| Formula | Space group | Case | Method | Remark | Result |
|---|---|---|---|---|---|
| 3R-MoS2 | R3m, No. 160 | Rh on the Mo site (RhMo) | DD-RSH-CAM | less sure for a partly filled d or f shell; a charge may not be stable | charge-state transition level (-/2-) referenced to the VBM 1.12 eV; charge-state transition level (-/2-) under the CBM 0.20 eV |
| 4H-CSi | - | Ru on the Si site (RuSi), Si_h site, net magnetic moment 0 μB when the charge is 0 and 1 μB when it is -1 | HISS | this method missed its lab check | charge-state transition level (0/-) referenced to the VBM 2.99 eV; charge-state transition level (0/-) under the CBM 0.69 eV |
| monoclinic HfO2 | P21/c | interstitial W, net spin 0 μB at charge +2 and 1 μB at charge +1 | DD-r2SCAN | - | charge-state transition level (2+/+) referenced to the VBM 4.29 eV; charge-state transition level (2+/+) under the CBM 2.29 eV |
| ordered Hf0.5Zr0.5O2 | Pc, No. 7 | Ta on the Hf site (TaHf), total spin moment of 1 μB in the -2 charge state and 0 μB in the -3 charge state | hybrid DFT (HSE06) | one charge is never the lowest (negative U) | charge-state transition level (2-/3-) referenced to the VBM 5.07 eV; charge-state transition level (2-/3-) under the CBM 0.55 eV |